DFT results

crystal; symmetry; system; method; remark; result; lab value
intermetallic Sr₅Tl₃; I4/mcm, #140; -; PBEsol; -; magnetic moment per atom 0.00 μB/atom; -
intermetallic LaPd₂Pt₃; P6/mmm, #191; -; LDA; -; "theoretical density 14.66 g/cm³; energy relative to competing phases -9 meV per atom; total DOS at the Fermi energy 0.70 per eV per atom"; -
barium scandium oxide Ba₂Sc₂O₅; Pbam, #55; -; HSE06; -; computed smallest valence-to-conduction band separation at the same k-point 4.34 eV; -
calcium tin oxide CaSn₂O₃; Pcca, #54; -; r2SCAN+rVV10; -; "theoretical density 4.23 g/cm³; energy relative to competing phases 93 meV per atom; cohesive energy 4.97 eV atom⁻¹"; -
Zn3Mo2O9; P21/m; interstitial Ag; the study of a defect (r2SCAN, against HSE06's band edges); -; "defect formation energy (DFE) with EF at the center of the band gap, under defect-favoring growth conditions 1.07 eV; Ag_i formation energy (EF at midgap, elemental Ag reference) 1.07 eV"; -
titanium aluminum carbide Ti₄Al₃C₆; P6₃/mmc, #194; -; r2SCANh; -; mean atomic volume 10.5 Å^3/atom; -
bismuth scandium telluride BiScTe₃; R3m, #160; -; r2SCAN+rVV10; -; computed band-gap energy 1.02 eV; -
cesium bismuth selenide Cs₃Bi₇Se₁₂; Cm, #8; -; r²SCAN; -; "theoretical density 6.26 g/cm³; energy relative to competing phases 2 meV per atom; cohesive energy 2.92 eV atom⁻¹"; -
sodium strontium tin fluoride NaSr₇Sn₈F₄₈; Fm3̄m, #225; -; r2SCAN0; -; mean atomic volume 20.5 Å^3/atom; -
Ca2Ni16Ga; R3m; (10-11) surface; r²SCAN; -; specific surface energy 1.75 J/m2; -
scandium oxide Sc₁₆O₁₅; R3̄m, #166; (101̄7)-oriented surface; r²SCAN; -; specific surface energy 1.20 J/m2; -
post-perovskite NaIrO₃; -; -; r2SCAN+rVV10; -; formation energy from the elements -1.22 eV atom⁻¹; -
In₂₄SbAs₇O₅₆; C2, #5; -; r²SCAN; -; formation energy from the elements -1.69 eV atom⁻¹; -
Sr2OI2; Ibam; -; r2SCAN+U ΔSCF, scaled to measurement; -; estimated lowest 4f→5d absorption energy of Ce³⁺ 2.96 eV; -
zirconium indium nitride Zr₃InN; Cmcm, #63; helium at an interstitial site (Heᵢ); r²SCAN; -; ΔM_tot of the cell on adding one He atom 0.00 μB; -
NeEr₉Ni₁₈Al₂₇; P6/mmm, #191; no spin; r²SCAN; -; formation energy from the elements -0.64 eV atom⁻¹; -
Zr2MoO6; P-1; -; HSE06; -; mean atomic volume 11.2 Å^3/atom; -
ScRh3Ga2; Cmmm; -; r²SCAN; -; mean atomic volume 14.4 Å^3/atom; -
KGe₃As₃; Pbam, #55; -; r2SCAN+rVV10; -; "shear modulus μ 19 GPa; tensile modulus 47 GPa"; -
LiBaP; P63/mmc; (10-10) surface; r²SCAN; on (10−10), C next to Ba and Li, H to P; dissociative chemisorption energy of CH₄ with fragments on neighbouring sites at the r²SCAN level 0.38 eV; -
intermetallic Hf₂TcIr; Fm3̄m, #225; -; r²SCAN; -; formation energy from the elements -0.93 eV atom⁻¹; -
silver tantalum oxide Ag₂Ta₄O₁₁; R3̄c, #167; -; r²SCAN; -; bulk modulus B 187 GPa; -
ordered Hg₀.₅Cd₀.₅O; C2/m, #12; -; r2SCAN+rVV10; -; "theoretical density 9.49 g/cm³; energy relative to competing phases -14 meV per atom; cohesive energy 2.81 eV atom⁻¹"; -
cubic ZrO₂ (211); -; -; r²SCAN; -; specific surface energy 1.41 J/m2; ZrO2 (monoclinic, P21/c): mean surface energy 2.9 J/m² (surface enthalpy, hydrated surface, averaged over facets, calorimetry on nanoparticles)
calcium vanadium oxide CaV₂O₆; C2/m, #12; -; HSE06; -; mean atomic volume 15.1 Å^3/atom; -
hafnium zirconium nitride Hf₆Zr₃N; Cmc2₁, #36; (310)-oriented surface; r2SCAN+rVV10; -; specific surface energy 2.20 J/m2; -
LiBaSb; P63/mmc; (10-12) surface; r²SCAN; -; ionization potential (IP) 3.45 eV; -
yttrium scandium chromium oxide Y₈Sc₂₃CrO₄₈; P2, #3; -; r²SCAN; -; mean atomic volume 12.6 Å^3/atom; -
Sc₅SiSe₄; I4/m, #87; neutral vacant selenium site (Va_Se); r²SCAN; -; change in total cell magnetization due to one vacancy 0.00 μB; -
pyrochlore Gd₂Zr₂O₇; -; -; HSE06; -; computed band-gap energy 4.69 eV; -
intermetallic Lu₂Ir₃Al; P6₃/mmc, #194; -; r²SCAN; -; magnetic moment per atom 0.00 μB/atom; -
strontium tin phosphide SrSn₂P₂; R3̄m, #166; -; r²SCAN; -; "theoretical density 4.90 g/cm³; energy relative to competing phases -11 meV per atom; cohesive energy 3.61 eV atom⁻¹"; -